Calculated properties

| formula | space group | system | functional | remark | result | expt. |
|---|---|---|---|---|---|---|
| ordered Cd$_{0.25}$Hg$_{0.25}$Zn$_{0.5}$Se | I$\bar{4}$ | - | PET-OMAD-S (machine-learned potential) | without LO-TO splitting | maximum zone-center phonon frequency (no LO-TO splitting) 217 cm^-1 | - |
| Mg$_2$ZnP$_2$ | P3m1 | - | SCAN | - | theoretical VBM–CBM gap 1.35 eV | - |
| L12 MnNi$_3$ | - | - | PET-OMat-S (machine-learned potential) | without LO-TO splitting | maximum zone-center phonon frequency (no LO-TO splitting) 287 cm^-1 | - |
| ordered PbS$_{0.25}$Se$_{0.5}$Te$_{0.25}$ | R3m | - | SevenNet-0 (machine-learned potential) | without LO-TO splitting | maximum zone-center phonon frequency (no LO-TO splitting) 180 cm^-1 | - |
| YScIrZn | F$\bar{4}$3m | - | PBEsol | - | intrinsic resistivity at 300 K 21.0 μΩ·cm | - |
| TaWRu$_4$Ir$_2$ | C2/m | - | MS-PBEl | - | volume per atom 14.3 Å^3/atom | - |
| Mg4GeSe3S2 | Cm | - | PBEsol | doubtful | ε(0) 52.8 | - |
| Ga$_2$Al$_2$BP$_5$ | R3m | - | PET-OMAD-S (machine-learned potential) | - | bulk modulus B$_0$ 89 GPa | - |
| Na$_3$Sc$_2$AlSb$_3$H$_3$ | R3 | - | PBEsol | - | formation energy from the elements -0.33 eV per atom | - |
| thortveitite-type Sc$_2$Ge$_2$O$_7$ | - | -3% equibiaxial strain in (100) | mTASK | - | theoretical direct gap E$_g$,dir 6.456 eV | - |
| Ga4InAs5 | I-4m2 | - | HSE06 | - | theoretical VBM–CBM gap 0.98 eV | Ga0.8In0.2As (alloy, F-43m): band gap = 1.13 eV (film, 300 K, direct, epitaxial single crystal on (100) GaAs, n = 1e17 to 1e18 cm-3, electroreflectance) |
| Be$_3$Hg$_2$ZnS$_6$ | P3m1 | -3.6% equibiaxial strain in (0001) | r2SCAN+D4+SOC | doubtful: the gap is so narrow that the bands may be crossed or inverted | theoretical direct gap E$_g$,dir 0.143 eV | - |
| HfTi$_2$Os$_3$Al$_6$ | Imm2 | - | r2SCAN | - | density 9.401 g/cm³; nearest-neighbor distance averaged over all atoms 2.639 Å; lattice constant a 4.360 Å; b-axis length 13.08 Å; lattice constant c 6.239 Å; mean Os-site bond distance (CN = 14) 2.859 Å | - |
| RbNaMgO$_2$ | C2/c | at p = 5 GPa | r2SCAN | - | theoretical direct gap E$_g$,dir 3.872 eV | - |
| VZnAl$_2$ | I$\bar{4}$m2 | - | HISS | without LO-TO splitting | maximum zone-center phonon frequency (no LO-TO splitting) 380 cm^-1 | - |
| CuAgZnGeS4 | I-4 | +3.38% shear strain between [110] and [001] | r2SCAN | - | softest optical mode frequency at q = 0 (negative if unstable) 57.53 cm^-1 | - |
| ordered Li$_3$Sb$_{0.5}$As$_{0.5}$ | P4/mmm | m/n superlattice, m = 1, n = 1 | rMS-RPBEl | - | volume per atom 16.3 Å^3/atom | - |
| CdMg$_2$S$_2$Se | R3m | at p = 8 GPa | HSE06 | - | volume per atom 22.1 Å^3/atom | - |
| antifluorite Mg$_2$C | - | - | PBEsol+SOC | - | volume per atom 13.3 Å^3/atom | - |
| Cu$_2$PtNiAl$_2$ | P4mm | - | vdW-DF2 | - | density of states within about 0.2 eV of the Fermi energy 0.466 states/eV per atom | - |
| Hf4TeS | Amm2 | - | SevenNet-l3i5 (machine-learned potential) | - | highest Γ-point phonon frequency of the simulation cell 315.8 cm^-1 | - |
| AlN | F-43m | - | r2SCAN | - | lattice thermal conductivity at room temperature, averaged over x, y and z 306.7 W m⁻¹ K⁻¹; orientation-averaged phonon thermal conductivity at room temperature for isotopically pure material 307.2 W m⁻¹ K⁻¹ | AlN (P63mc): thermal conductivity = 180 W/(m K) (ceramic, sintered) |
| Ba$_2$MgAl$_7$ | P$\bar{4}$m2 | - | SevenNet-0 (machine-learned potential) | - | Voigt–Reuss–Hill shear modulus 12.67 GPa; aggregate Young's modulus Y (VRH) 34.36 GPa; C$_{11}$ 57.77 GPa; C$_{12}$ 21.12 GPa; C$_{13}$ 35.70 GPa; C$_{33}$ 62.82 GPa | - |
| Sr3BAsO3 | P63/mmc | - | r2SCAN | without LO-TO splitting | maximum zone-center phonon frequency (no LO-TO splitting) 1234 cm^-1 | - |